Sn-substituted Pca2₁ Hf0.5Zr0.5O2, 6.25% of cation sites, (001)-oriented film at -2% biaxial strain, single Hf15Zr15Sn2O64 special quasirandom structure, lowest unconstrained polarization-switching path found for 32 formula units | r2SCAN (remark: not checked against measurements; the path passes a structure below both polar states) | polarisation switching barrier 31.6 meV per formula unit
F-covered monoclinic HfO2(-111), 18.3 F atoms/nm², reaction Hf* + 4 F* + 3 H(Me2amd)(g) → Hf vacancy + HfF(Me2amd)3(g) + 3 HF(g) (Me2amd = N,N'-dimethylacetamidinate) at a top Hf atom (originally bonded to 6 F; already out on the surface, 6.3 Å from its lattice site), for a reconstructed variant of the surface, lateral cell area 1.31 nm² | r2SCAN+rVV10 (remark: this method missed its lab check on which materials etch; the surface has many rebuilt forms, and lower ones may exist; the surface is metastable, as it has a lower form) | total reaction energy per atom removed 3.84 eV
polar orthorhombic (Pca21) HfO2 with Ti on 12.5% of the cation sites, (001) film at 0% biaxial strain, one quasi-random Hf28Ti4O64 cell, uniform polarization reversal with oxygen crossing the cation planes, through Pbcm | HSE06 on r2SCAN+rVV10 geometries | calculated energy gap (at the transition state) 4.62 eV
B migration toward the Al/Ru-terminated (110) face of RuAl from just beneath it, 1.3 B atoms/nm², from the most stable subsurface site within 2.15 Å of the surface to the most stable surface site | BEEF-vdW on rescaled rev-vdW-DF2 geometries (remark: not checked against measurements) | overall activation barrier Ea (not ZPE-corrected) 0.29 eV
an extra Mo atom in amorphous CaMgSi2O6, charge +3, mean over cells' lowest sites | r2SCAN (remark: a learned potential made the glass) | Bader partial charge of molybdenum 1.92 e | total spin magnetic moment 3 μB
gaseous SnCl4(OH2), name: aquatetrachlorotin | CCSD(T)//ωB97X-D3(BJ) (remark: not checked against measurements) | VIE 11.43 eV | AIE 10.37 eV | vertical electron affinity (VEA) 1.08 eV | adiabatic electron affinity for forming the anion as weakly bound fragments 2.44 eV | negative-ion vertical detachment energy (ion made up of loosely held fragments) 3.99 eV
hexagonal boron nitride, Be_B-Si_B pair, at the measured lattice, charge -1, spin 1/2, about C1 symmetry, nucleus: Be with 3 N at 1.54 to 1.58 Å, part of the defect, 2.51 Å from the atom with the most spin | HSE06 (remark: this charge is never the stable one) | smallest-magnitude principal ⁹Be hyperfine value -0.50 MHz | principal hyperfine value of Be-9, middle in magnitude 0.62 MHz | ⁹Be hyperfine eigenvalue with the largest magnitude 0.95 MHz
indium gallium oxide (amorphous, 1 In per 5 Ga), O atom (bonded to 1 In and 2 Ga; to 2 Ga without the defect; 2.88 Å from the defect) at interstitial H (charge -1; as H on metal; nearest metals In at 1.8 Å, Ga at 2.5 Å, Ga at 2.7 Å, Ga at 2.9 Å and Ga at 3.0 Å) | r2SCAN (remark: not checked against measurements; a learned potential made the glass; usually not the lowest form at this charge; without the cell's charged background, about 0.2 eV higher per unit of positive charge; with the core hole its sign may differ) | initial-state O 1s core-level shift (CLS) from the mean O binding energy in the defect-free film -1.27 eV | initial-state O 1s core-level binding energy shift relative to the same atom in the defect-free structure -0.24 eV
Cu2O (Pn-3m), interstitial Pt | HSE06 (remark: a lower state may be missing; a further charge may be stable; this method missed its lab check) | only stable charge state q 0.00 e
clean Co(0001), I atom (bonded to 3 Co of the surface; one of 4 alike) of reacted SiI4 (split into Si (on Co) and 4 × I (on Co)), coverage = 1.19/nm2 | r2SCAN ΔSCF on r2SCAN+rVV10 geometries (remark: its lab check passed, but had no case like this; other products may be lower) | I 3d5/2 core-level binding energy relative to EF (calibrated against one experimental peak) 619.48 eV
gas-phase dissociation CrCp(CO)2(NO)⁻ → Cr(CO)2(NO) + Cp⁻ | ωB97M-V//ωB97X-D3(BJ) (remark: not checked against measurements; the double hybrid and the other functionals disagree; spin-contaminated) | ΔE_diss(0 K) 3.07 eV
CH3CHI adsorbed on Ir(111) precovered with 2.5 Me-amd per nm², 1.61 nm² cell, Me-amd: N,N'-dimethylacetamidinate | rev-vdW-DF2 | shortest C–Ir bond length between adsorbate and surface 2.03 angstrom | shortest I–Ir bond length between adsorbate and surface 2.71 angstrom | intramolecular C–H bond length of the adsorbed species 1.10 angstrom | d_C–C of the adsorbed species 1.51 angstrom | intramolecular C–I bond length of the adsorbed species 2.32 angstrom
Si (Fd-3m), Pb on Si's site at the perfect 60° dislocation, Burgers vector 1/2⟨110⟩, line along ⟨110⟩, glide plane (111), core structure: glide set, with a 5/7 ring and its core atoms paired along the line, one defect per 15.4 Å of line | r2SCAN (remark: this method missed its lab check) | Eb to the dislocation (Eb > 0 attractive), EF − E_VBM = 0.21 eV 1.02 eV | Eb to the dislocation (Eb > 0 attractive), EF − E_VBM = 0.34 eV 1.02 eV
ordered Ga0.75Al0.25P (P-43m, cubic), Mn_Ga defect, atomically ordered alloy | HSE06 (remark: less sure for a partly filled d or f shell; a charge may not be stable; this method missed its lab check) | (1+/0) donor level above the valence band 0.02 eV | donor ionization energy (1+/0) 2.27 eV
Si–Si cleavage step in silicon wet etching by aqueous HO2⁻ (cluster model Si(SiH3)F2-SiH3, no O–O cleavage), 3 additional explicit water molecules, 1 M etchant, associative mechanism | ωB97M-V/C-PCM//B3LYP-D4 (remark: this method missed its lab check; the change with temperature is unreliable; another of the molecules may react from a side branch more easily) | log10(k_Eyring/s⁻¹) per bond at 80 °C with 1 mol/L etchant 3.3
amorphous form of In2O3, In atom (bonded to 5 O; 2.94 Å from the defect) at an O vacancy holding two H (charge 0; as two H on metals; the missing O was bonded to 4 In; nearest metals In at 2.1 Å, In at 2.2 Å, In at 2.4 Å, In at 2.9 Å and In at 3.9 Å) | LAK on r2SCAN geometries (remark: such values missed their lab check, which had only other elements; a learned potential made the glass) | ¹¹⁵In quadrupole coupling C_Q (eQV_zz/h) 255 MHz